First-principles data

[r2SCAN+rVV10 with HSE06 band edges] Fm-3m LiBr(100)/Fm-3m CaS(100): valence offset (film less substrate) = -1.05 eV, conduction offset (film less substrate) = 1.69 eV